Computed values

cubic ordered In0.25Al0.75P (P-43m), Pt at an interstitial site, an ordered alloy by r²SCAN (remark: the spin is unsure; a lower state may be missing) -> unpaired electron number in the q = +2 state 0.0, unpaired electron number in the q = +1 state 1, unpaired electron number in the q = 0 state 0.0, Pt site-projected magnetic moment inside the PAW augmentation sphere, defect charge +1 0.21 μ_B
tetragonal TiSrO3, Ru substituting for Ti, net spin 1 μB at charge -1 and 0 μB at charge -2 by HISS (remark: depends on the cell's size; may include a distortion of the host itself; this method missed its lab check) -> (2−/−) defect level above the top of the valence band 3.35 eV, (2−/−) defect level below the bottom of the conduction band 0.71 eV
non-crystalline In-Zn oxide of metal composition In:Zn = 1:3, Zn atom (bonded to 4 O; 2.32 Å from the defect) at interstitial H (charge +1; as a hydroxyl; nearest metals Zn at 2.3 Å, Zn at 2.4 Å, In at 2.7 Å, Zn at 2.9 Å and Zn at 3.2 Å) by r²SCAN (remark: such values missed their lab check; a learned potential made the glass; includes a lasting rearrangement of the glass) -> C_Q(⁶⁷Zn) 32.5 MHz, η (EFG) 0.50
a-InGaZnO4 (cooling rate 3 K/ps), In atom (bonded to 5 O; to 6 O without the defect; 1.93 Å from the defect) at an O vacancy (charge 0; the missing O was bonded to 1 In, 1 Ga and 1 Zn; nearest metals Ga at 1.6 Å, Zn at 1.6 Å, In at 1.9 Å, Ga at 3.5 Å and Ga at 3.6 Å) by r²SCAN (remark: such values missed their lab check, which had only other elements; a learned potential made the glass) -> ¹¹⁵In NMR quadrupolar coupling parameter C_Q -94 MHz, η (EFG) 0.39
bilayer of GaSe-type GaInS2 (S-In-Ga-S from the bottom) on GaSe in AbbA CaaC stacking, sites lettered from the bottom, anions in capitals, strained to a common lattice by r²SCAN+rVV10 (remark: not checked against measurements) -> valence band maximum with respect to the top-side vacuum level, at 0.17 of the Γ→K distance -5.623 eV, proportion of the valence-band-edge state localised in layer 1 from the bottom 83 %, proportion of the valence-band-edge state localised in layer 2 from the bottom 17 %, energy of the conduction band bottom at the zone centre with the top-side vacuum level set to zero -4.071 eV, fraction of the CBM state localized on layer 1 from the bottom 6 %, fraction of the CBM state localized on layer 2 from the bottom 94 %
cubic OsSi (Pm-3m), freestanding 1.46 nm thick membrane with (110) surface orientation, made, 7 atomic layers by r²SCAN -> relaxed interlayer spacing d_1,2 (layers numbered from the top) 2.066 Å, relaxed interlayer spacing d_2,3 (layers numbered from the top) 2.073 Å, relaxed interlayer spacing d_3,4 (layers numbered from the top) 2.076 Å
HCHO* → HCO* + H* on acac-precovered Ru(0001) (2.5 acac/nm²), 1.59 nm² cell, acac: acetylacetonate by RPBE//rev-vdW-DF2 -> transition-state energy relative to the adsorbed reactant 0.40 eV
cubic Y2O3 (Ia-3), complex formed by Ca substituting for Y and Hf substituting for Y, charge +1, spin 1/2, on the Y site with 6 O at a mean 2.28 Å and the Y site with 6 O at a mean 2.28 Å, about C1 symmetry, nucleus: O with 3 Y at 2.30 to 2.53 Å and 1 Ca at 2.51 Å, with the most spin by r²SCAN on HSE06 geometries -> quadrupolar coupling constant χ of oxygen-17 -11.8 MHz, atomic spin population (Voronoi partitioning) 0.640 electrons
pristine p(2×2)-reconstructed Ge(100) with buckled dimers, N atom (bonded to 2 C and Si) of intact adsorbed SiH(NMe2)3, coverage 0.78 per nm² by r²SCAN on r²SCAN+rVV10 geometries -> ground-state QTAIM charge of N -1.57 e, Bader charge on core-ionised N, counting the hole's positive charge -1.35 e, adsorbate Bader electron gain in the core-hole state (overstates charge transfer) 0.23
non-crystalline Ga-Zn oxide of metal composition Ga:Zn = 1:5, Zn atom (bonded to 4 O; to 5 O without the defect; 2.26 Å from the defect) at interstitial H (charge -1; as a hydroxyl; nearest metals Zn at 2.3 Å, Zn at 2.3 Å, Zn at 2.4 Å, Zn at 2.6 Å and Zn at 2.9 Å) by r²SCAN (remark: such values missed their lab check; a learned potential made the glass; it may ionize in a larger cell; metals trap two of the electrons, and in HSE06 such forms are almost never as stable as charge +1; includes a lasting rearrangement of the glass) -> C_Q(⁶⁷Zn) 20.4 MHz, η (EFG) 0.46
Cu(hfac)(vtms) adsorbed on Al-terminated θ-CuAl2(001) precovered with 5.5 C2H5 per nm², 1.83 nm² cell, hfac: hexafluoroacetylacetonate, vtms: vinyltrimethylsilane, SiC5H12 by RPBE//rev-vdW-DF2 (remark: the same calculation in rev-vdW-DF2 missed its lab check on clean surfaces; the surface itself rearranges; it may split as it lands; it binds differently on the clean surface) -> ΔE_ads relative to the clean surface (positive = weaker adsorption) 1.66 eV
hydroxylated α-Al2O3(0001), with 15.3 bridging OH per nm², reaction O-H* + O-Ga(OH)2* → (O)2Ga(OH)* + H2O (condensation; following O-H* + GaMe3 → O-GaMe2* + CH4 and then O-GaMe2* + H2O → O-GaMe(OH)* + CH4 and then O-GaMe(OH)* + H2O → O-Ga(OH)2* + CH4; the grafted Ga is bonded to one O and one OH of the surface), 1.37 nm² cell by rev-vdW-DF2//r²SCAN+rVV10 (remark: not checked against measurements; the path ends above the lowest product, and the step's own rise may be far lower) -> overall energy barrier including desorption (largest rise from any state to a subsequent one) 1.12 eV